We ran r²SCAN on β-beryllia (-2% (001) biaxial strain) and found that its energy relative to the unstrained cell is 7.969 meV/atom and its mean in-plane stress, positive in tension is -9.011 GPa.
When Sr2IrVO6 (No. 87) (+1% (110) biaxial strain) is calculated with PET-OMAD-S+D3(BJ) (machine-learned potential), the energy relative to the unstrained cell is 2.536 meV/atom and the mean in-plane stress, positive in tension is 3.597 GPa.
We ran MACE-MPA-0 (machine-learned potential) on Na4MoWO8 (F-43m) (+2.4% uniaxial strain along [110], other dimensions held) and found that its energy relative to the unstrained cell is 2.015 meV/atom and its uniaxial stress, positive in tension is 1.800 GPa.
When CdZnO2 (P3m1) (-2.4% biaxial strain in the (0001) plane) is calculated with PET-OMAD-S (machine-learned potential), the energy relative to the unstrained cell is 6.890 meV/atom and the mean in-plane stress, positive in tension is -3.303 GPa.
We ran GGA-PBEsol on alpha-trisilicon tetranitride (No. 159) (-1.5% [0001] uniaxial strain) and found that its energy relative to the unstrained cell is 2.951 meV/atom and its uniaxial stress, positive in tension is -5.869 GPa.
We ran LDA on a two-dimensional crystal of In3Ga5Se8 (biaxial strain ε∥ = +1%) and found that its energy relative to the unstrained cell is 1.562 meV/atom and its mean in-plane stress, positive in tension is 0.862 N/m.
When Ge3Si (No. 187) (ε = +3% along [0001], all other strain components zero) is calculated with GFN1-xTB (tight binding), the energy relative to the unstrained cell is 8.339 meV/atom and the uniaxial stress, positive in tension is 3.616 GPa.
We ran PET-MAD-S 1.6 (machine-learned potential) on HfTiNbN3 (No. 44) (shear strain of +4.5% between the [010] and [100] directions) and found that its energy relative to the unstrained cell is 5.040 meV/atom and its shear stress is 3.347 GPa.
We ran GGA-PBE on RbC8 (P6/mmm) (-1% biaxial strain in the (0001) plane) (remark: doubtful) and found that its energy relative to the unstrained cell is 5.557 meV/atom.
We ran GGA-PBEsol on NaYbS2 (R-3m) (-1% uniaxial strain along [0001]) (remark: 4f levels left out) and found that its energy relative to the unstrained cell is 0.512 meV/atom and its uniaxial stress, positive in tension is -0.663 GPa.
We ran rigid-ion Morse (force field) on SnGeO4 (No. 65) (shear strain of +1.5% between the [010] and [001] directions) and found that its energy relative to the unstrained cell is 0.666 meV/atom and its shear stress is 1.339 GPa.
When hafnium titanate (No. 8) (biaxially strained by +3% in the (010) plane, cell otherwise fixed) is calculated with MACE-MPA-0 (machine-learned potential), the energy relative to the unstrained cell is 24.15 meV/atom and the mean in-plane stress, positive in tension is 8.461 GPa.
When Mn2Fe2Co10NiPd (I4/mmm) (-1% biaxial strain in the (001) plane) is calculated with MACE-MPA-0 (machine-learned potential), the energy relative to the unstrained cell is 0.944 meV/atom and the mean in-plane stress, positive in tension is -1.335 GPa.
We ran SevenNet-l3i5 (machine-learned potential) on InGa2AlO6 (No. 8) (biaxially strained by +1.5% in the (010) plane, cell otherwise fixed) and found that its energy relative to the unstrained cell is 5.384 meV/atom and its mean in-plane stress, positive in tension is 4.802 GPa.
We ran PET-OMat-S (machine-learned potential) on TiZrN2 (No. 187) (+1% (10-10) biaxial strain) and found that its energy relative to the unstrained cell is 3.626 meV/atom and its mean in-plane stress, positive in tension is 5.263 GPa.
When CdHgBr4 (No. 115) (+0.75% (001) biaxial strain) is calculated with PBE+D3, the energy relative to the unstrained cell is 0.224 meV/atom and the mean in-plane stress, positive in tension is 0.141 GPa.
When PdNiGeSi (Pm) (+5.4% shear strain between [100] and [010]) is calculated with SevenNet-l3i5 (machine-learned potential), the energy relative to the unstrained cell is 5.939 meV/atom and the shear stress is 2.462 GPa.
When β-tin elemental silicon (No. 141) (-1.2% [110] uniaxial strain) is calculated with PET-OMAD-S (machine-learned potential), the energy relative to the unstrained cell is 1.173 meV/atom and the uniaxial stress, positive in tension is -2.053 GPa.
We ran r²SCAN on tetragonal cuprous sulfide (ε = +1% along [110], all other strain components zero) and found that its energy relative to the unstrained cell is 0.657 meV/atom and its uniaxial stress, positive in tension is 1.436 GPa.
We ran GGA-PBE on MgZrOs2C4 (P4mm) (+2% biaxial strain in the (110) plane, other dimensions held) (remark: doubtful) and found that its energy relative to the unstrained cell is 12.79 meV/atom.
When Cs2Tl2Br3Cl3 (No. 42) (+1.6% [010] uniaxial strain) is calculated with r²SCAN, the energy relative to the unstrained cell is 0.808 meV/atom and the uniaxial stress, positive in tension is 0.498 GPa.
We ran GGA-PBEsol on Sr3Ge2As4 (No. 14) (+1% (001) biaxial strain) and found that its energy relative to the unstrained cell is 1.143 meV/atom and its mean in-plane stress, positive in tension is 0.718 GPa.
We ran r²SCAN on 8H-zinc(II) sulfide (No. 186) (+3% [0001] uniaxial strain) and found that its energy relative to the unstrained cell is 6.809 meV/atom and its uniaxial stress, positive in tension is 3.732 GPa.
When TaV2CN2 (No. 38) (-2.4% (001) biaxial strain) is calculated with PET-OMAD-S (machine-learned potential), the energy relative to the unstrained cell is 24.37 meV/atom and the mean in-plane stress, positive in tension is -18.58 GPa.